First-principles data

Q: What does PBEsol give for the Σ11 (113)[1-10] symmetric tilt grain boundary in CsCl-type RhAl (remark: not checked against measurements)?
A: The EGB is 1.437 J/m2.

Q: What does PBEsol give for the Σ33 (118)[1-10] symmetric tilt grain boundary in bcc Nb (remark: the same calculation in r2SCAN missed its lab check)?
A: The EGB is 1.052 J/m2.

Q: What does RPBE give for the [111] asymmetric tilt GB, 38.2°, (0 1 -1)/(-5 8 -3), in fcc Cu (remark: not checked against measurements)?
A: The EGB is 0.8 J/m2.

Q: What does PBEsol give for Σ3 (11 11 -1)/(115)[1-10] ATGB in fcc Rh (remark: the same calculation in r2SCAN missed its lab check)?
A: The EGB is 1.030 J/m2.

Q: What does HSE06 give for the Σ3 (33-1)_1/(1 1 13)_2 ATGB (rotation axis [1-10]) in diamond-cubic Si (remark: not checked against measurements)?
A: The EGB is 0.872 J/m2.

Q: What does PBEsol give for the twin boundary on (30-35) in WC-type TaN (remark: not checked against measurements; a lower structure may exist)?
A: The EGB is 2.240 J/m2.

Q: What does RPBE give for the 50-degree asymmetric boundary where the (-3 0 1) face of one C11b MoSi2 grain meets the (-5 -1 8) face of another (remark: not checked against measurements)?
A: The EGB is 2.12 J/m2.

Task: estimate the HSE06 result for the rutile SnO2 STGB with boundary plane (111) and tilt axis [1-10] (remark: not checked against measurements).
Answer: EGB 1.038 J/m2

Q: What does RPBE give for symmetric [1-100] tilt GB on the (11-21) plane in hcp Ru (remark: the same calculation in r2SCAN missed its lab check)?
A: The EGB is 0.902 J/m2.

Task: estimate the RPBE result for a Σ13 symmetric tilt grain boundary with boundary plane (510) and tilt axis [001] in CsCl-type RuAl (remark: not checked against measurements).
Answer: EGB 1.285 J/m2

Task: estimate the PBEsol result for the [111] asymmetric tilt GB, 19.1°, (-1 5 -4)/(-1 2 -1), in fcc Ir (remark: not checked against measurements).
Answer: EGB 2.14 J/m2

Q: What does r²SCAN give for the asymmetric 33.6° grain boundary (-2 -13 5)/(-3 -3 2) (Σ33) in bcc Mo (remark: not checked against measurements)?
A: The EGB is 2.08 J/m2.

Q: What does PBEsol give for the asymmetric 43.2° grain boundary (5 -8 4)/(-10 -2 1) (Σ35) in fcc Al (remark: not checked against measurements; a lower structure may exist; sensitive to the k-points)?
A: The EGB is 0.64 J/m2.

Q: What does r²SCAN give for the Σ3 (110) twist grain boundary in bcc Ta (remark: this method missed its lab check)?
A: The EGB is 0.273 J/m2 and the Vxs/A is 0.03 Å.

Q: What does r²SCAN give for the Σ41 (443)[1-10] symmetric tilt grain boundary in CsCl-type IrAl (remark: not checked against measurements; may depend on the cell's size)?
A: The EGB is 1.475 J/m2 and the Vxs/A is 0.53 Å.

Q: What does PBEsol give for the twin boundary on (22-41) in WC-type MoP (remark: not checked against measurements)?
A: The EGB is 1.928 J/m2.